{"compound": "capacitor stack at 0 V (film: wurtzite AlN (0001), both electrodes: Hf (0001))", "system": "8 cation planes thick, hcp Hf strained to fit the film, single domain", "method": "r²SCAN+rVV10", "remark": "not checked against measurements; an interface reacted", "ratio of the out-of-plane polarization in the middle of the film to that of the bulk [%]": 101}
{"compound": "gaseous WCl3Br", "system": "name: bromotrichlorotungsten", "method": "B2GP-PLYP-D3(BJ)//ωB97X-D3(BJ)", "remark": "not checked against measurements", "ionization energy without geometry relaxation [eV]": 8.05, "ionization energy (adiabatic) [eV]": 7.87, "E(neutral) − E(anion) with both at the neutral equilibrium geometry [eV]": 1.51, "AEA [eV]": 2.12, "VDE (anion) [eV]": 2.72}
{"compound": "clean Pt(111)", "system": "inhibitor layer of bis(dimethylamino)dimethylsilane (bound by SiMe2(NMe2)2 → SiC6H17N2* + ½ H2), 1.67 nm² supercell", "method": "r²SCAN+rVV10", "remark": "this method missed its lab check on layers' densities and losses; another form might fill its gaps", "saturation packing density, limited by available sites or by a loss of over 1.2 eV in energy gain relative to the first molecule [molecules per nm²]": 1.2}
{"compound": "β-Si3N4(0001) with surface group densities of 6.0 nm⁻² (OH) and 6.0 nm⁻² (NH)", "system": "MoCl5 adsorbed on a full inhibitor layer of (dimethylamino)trimethylsilane (bound by SiMe3(NMe2) + H* → SiC3H9* + C2H7N; 2.0 per nm²), less one molecule per cell,, 1.50 nm² supercell", "method": "optB88-vdW//r²SCAN+rVV10", "remark": "not checked against measurements; the slab has a lower form", "molecular adsorption energy (negative if bound) [eV]": -1.46}
{"compound": "the aqueous cleavage of the Si-O bond of Si(OSiH3)2F-OSiH3 (a cluster model of SiO2) by HF with H3PO4", "system": "3 further explicit waters, etchant at 1 mol/L, its parts already together, an alternative to the lowest path found, associative path", "method": "r²SCAN-D4/SMD//B3LYP-D4", "remark": "this method missed its lab check", "effective activation Gibbs energy at 25 °C (maximum rise above the lowest preceding minimum, reactants included) [kJ mol⁻¹]": 57.4}
{"compound": "reaction Ga(OSiH3)(g) + e⁻ → Ga⁺(g) + SiH3O(g) + 2e⁻", "method": "B2GP-PLYP-D3(BJ)//ωB97X-D3(BJ)", "remark": "not checked against measurements", "reaction threshold energy from thermochemistry at 0 K [eV]": 11.10}
{"compound": "H-terminated Si0.75Ge0.25(001)-(2×1) apart from the reaction site, pseudomorphically strained to Si (−1.0%)", "system": "reaction Si2H6(g) → SiH3* + SiH3* (dissociative adsorption; SiH3 goes to the Si atom and SiH3 to the Ge atom) at the two atoms of one dimer (bare Si and bare Ge), 2.36 nm² surface cell", "method": "transition-state theory on rev-vdW-DF2//r²SCAN+rVV10", "remark": "r2SCAN+rVV10 missed its lab check on barriers; one random arrangement of the alloy", "log10 of the rate in s⁻¹ per unoccupied site for gas-phase reactant at 1 Torr crossing the barrier at 400 °C": -0.6, "log10 of the rate in s⁻¹ per unoccupied site for gas-phase reactant at 1 Torr crossing the barrier at 600 °C": 0.1, "log10 of the rate in s⁻¹ per unoccupied site for gas-phase reactant at 1 Torr crossing the barrier at 800 °C": 0.5, "log10 of the rate in s⁻¹ per unoccupied site for gas-phase reactant at 1 Torr crossing the barrier at 1000 °C": 0.9, "log k (base 10, s⁻¹) referenced to the adsorbed state, T = 400 °C": 7.5, "log k (base 10, s⁻¹) referenced to the adsorbed state, T = 600 °C": 8.7}
{"compound": "the reaction AlH2(CH3)* → AlH(CH3)* + H* on Al/Ir-terminated IrAl(110)", "method": "harmonic transition-state theory on rev-vdW-DF2", "remark": "this method missed its lab check on barriers; a bond is so stretched that an adsorbate may be little more than its pieces", "log10(k_f/s⁻¹) at 200 °C": 12.4, "log10(k_f/s⁻¹) at 300 °C": 12.6, "log10(k_f/s⁻¹) at 400 °C": 12.7, "log10 of the backward rate constant in site⁻¹ s⁻¹ at 300 °C and unit coverages": 10.1}
{"compound": "Nb", "space_group": "Im-3m", "system": "cleavage on the (110) plane, fracture between adjacent planes of atoms initially 2.34 Å apart", "method": "DFT (r2SCAN)", "unrelaxed separation energy at an opening displacement of 0.15 Å [J m⁻²]": 0.069, "unrelaxed separation energy at an opening displacement of 0.3 Å [J m⁻²]": 0.266, "unrelaxed separation energy at an opening displacement of 0.45 Å [J m⁻²]": 0.560, "unrelaxed separation energy at an opening displacement of 0.6 Å [J m⁻²]": 0.912, "unrelaxed separation energy at an opening displacement of 0.8 Å [J m⁻²]": 1.417, "unrelaxed separation energy at an opening displacement of 1.05 Å [J m⁻²]": 2.035}
{"compound": "otherwise H-covered Si(001)-2×1 with unrebonded SB steps", "system": "reaction SnCl4(g) → SnCl3* + Cl* (dissociative adsorption) at two neighbouring atoms of a step's edge (bare Si and bare Si), 4.73 nm² cell", "method": "HSE06-D3(BJ)//r²SCAN+rVV10", "remark": "not checked against measurements", "reaction energy relative to the separated reactants, product at the best site found [eV]": -3.33}
{"compound": "3-atom Cu cluster on bare hexagonal La2O3(0001)", "system": "most favorable adsorption geometry found, cluster unreacted with the surface", "method": "rev-vdW-DF2", "remark": "the same calculation in r2SCAN+rVV10 missed its lab check", "energy gain per atom on clustering of isolated adatoms (positive if clustering is favorable) [eV]": 0.96, "energy required to detach a single atom from the cluster onto the bare surface as an isolated adatom [eV]": 1.18, "E_f/atom, referenced to the bulk metal [eV]": 1.55, "E_bind per atom, free-atom reference (positive = stable) [eV]": 2.05}
{"compound": "Al-Ta co-doped m-Hf0.5Zr0.5O2 (P21/c), 3.12 cat% Al and 3.12 cat% Ta", "system": "relaxed lattice parameters and positions (zero stress), one Hf15Zr15AlTaO64 SQS, no configurational averaging", "method": "DFT (LDA)", "remark": "not checked against measurements", "energy relative to the polar o-phase (Pca2_1) [meV per formula unit]": -46.3}
{"compound": "amorphous In-Ga-Zn oxide (In:Ga:Zn = 10:1:1)", "system": "O atom (neighbours In at 2.09 Å (which has 5 O), In at 2.10 Å (5 O), In at 2.21 Å (6 O); 2.7 Å from the defect) at an O vacancy holding one H (charge +1; as H on metal; the missing O was bonded to 3 In and 1 Zn; nearest metals In at 2.1 Å, In at 2.2 Å, Zn at 2.4 Å, In at 2.8 Å and In at 3.4 Å)", "method": "LAK on r²SCAN geometries", "remark": "such values missed their lab check; a learned potential made the glass", "NQCC C_Q for ¹⁷O [MHz]": 1.38, "EFG tensor asymmetry": 0.25}
{"compound": "polar orthorhombic (Pca21) HfO2 with Ce on 18.8% of the cation sites", "system": "relaxed lattice parameters and positions (zero stress), one Hf26Ce6O64 SQS, no configurational averaging", "method": "DFT (LDA)", "mean static dielectric constant at fixed strain": 25.5, "static k value along the long a-axis at fixed strain": 22.1, "low-frequency dielectric constant along [010], clamped cell": 26.6, "κ along the polar axis c (static, fixed strain)": 27.8}
{"compound": "an O vacancy in amorphous In-Ga-Zn oxide (In:Ga:Zn = 4:2:3)", "system": "23 sampled sites that can trap electrons, Fermi level at the conduction band minimum", "method": "DD-PBE0", "remark": "a learned potential made the glass; not checked against measurements", "fraction of sites with thermodynamically stable charge state 0 [%]": 57, "fraction of sites with thermodynamically stable charge state +2 [%]": 43}
{"compound": "SiHBr3 on the (110) surface of tungsten", "method": "r²SCAN+rVV10//rev-vdW-DF2", "remark": "the same calculation in rev-vdW-DF2 missed its lab check; some starts fell apart, so it may be short-lived", "adsorption energy ΔE_ads (exothermic negative) [eV]": -1.05, "formation energy referenced to gas-phase HBr, SiH4 and H2 [eV]": -3.46}
{"compound": "rutile TiO2 with 1 Zr for Ti in 16 formula units", "system": "stress-free, space group Fmmm, the ideal rutile cell's axes a ≤ b", "method": "PBEsol on r²SCAN+rVV10 geometries", "remark": "this method missed its lab check; its symmetry isn't settled", "ε_∞ along a": 7.23, "optical dielectric constant along the b axis": 7.23, "optical permittivity ε_∞ along c": 8.59}
{"compound": "gaseous AlHI", "system": "name: hydridoiodoaluminium", "method": "PBE0-D3(BJ)//ωB97X-D3(BJ)", "ionization energy (adiabatic) [eV]": 7.23}
{"compound": "gaseous MoF4Cl", "method": "ωB97M-V//PBE0-D3(BJ)", "ground-state spin multiplicity, M = 2S + 1": 2}
{"compound": "methylated amorphous SiO2 with 2.8 × 10¹⁴ Si-CH3/cm² and 1.4 × 10¹⁴ OH/cm² (SiOCH model)", "system": "reaction O-H* + SiH3Me → O-SiH2Me* + H2 (SiH3Me = methylsilane), in-plane cell area 1.45 nm², pressure of the gas 10 Pa", "method": "transition-state theory on HSE06-D3(BJ)//r²SCAN+rVV10", "remark": "not checked against measurements; one patch of a glass that a learned potential made; the slab may have a lower form", "log10 of the rate coefficient for desorption of the gaseous product in s⁻¹ at 250 °C": 12.5}
{"compound": "InN", "system": "N-site H (H(N)), 1×10²⁰ cm⁻³ of defects in the +2 charge state, neglecting phonon-carrier scattering", "method": "PBEsol (partly with r²SCAN force constants) + T-matrix and Boltzmann transport", "remark": "the same calculation in r2SCAN missed its lab check on dopants that give free carriers; the defect's scattering is probably a little low; the host's gap nearly or wholly closes in this functional; rough, as an atom is too loosely held to be harmonic", "in-plane (⊥ c) lattice thermal conductivity at 300 K [W m-1 K-1]": 38.6, "phonon thermal conductivity parallel to the c-axis at T = 300 K [W m-1 K-1]": 39.2}
{"compound": "Kr–Tl pair (neutral atoms, isolated)", "system": "state: lowest found, energy reference: free atoms", "method": "scalar-relativistic Hartree-Fock", "remark": "not checked against measurements", "energy relative to the separated atoms at R = 0.8 Å [eV]": 672.9, "energy relative to the separated atoms at R = 0.9 Å [eV]": 417.9, "energy relative to the separated atoms at R = 1 Å [eV]": 264.8}
{"compound": "pre-reactive complex in the gas-phase reaction of TaF5 with CH3CH(CH3)OH forming Ta(CH3CH(CH3)O)F4 and HF", "system": "S = 0", "method": "ωB97X-D3(BJ)", "tantalum–fluorine distance for the bond that the reaction cleaves [Å]": 1.89, "Ta-F Mayer bond order (bond broken by the reaction)": 0.97, "hydrogen–oxygen distance for the bond that the reaction cleaves [Å]": 0.97, "H-O Mayer bond order (bond broken by the reaction)": 0.93, "Ta-O bond distance (bond that forms during the reaction) [Å]": 2.22, "Ta–O Mayer BO (bond made in the reaction)": 0.39}
{"compound": "gaseous Rh(chd)⁻", "system": "triplet, anion of: (1,3-cyclohexadiene)rhodium", "method": "ωB97X-D3(BJ)", "Hirshfeld charge on Rh [e]": -0.34, "Hirshfeld charge on the 1,3-cyclohexadiene ligand [e]": -0.66, "integrated spin density on the Rh atom (Hirshfeld partitioning)": 1.75, "Hirshfeld spin population on the 1,3-cyclohexadiene ligand": 0.25}